| compound | space group | theory | result |
|---|---|---|---|
| Cd₅Cu | P3̄m1 | LDA (VWN) | density of states within about 0.2 eV of the Fermi level 0.302 states/eV per atom |
| Ta₂WCu | Fm3̄m | HSE06 | density of states within about 0.2 eV of the Fermi level 0.640 states/eV per atom; mean Fermi velocity 3.608 10⁵ m/s |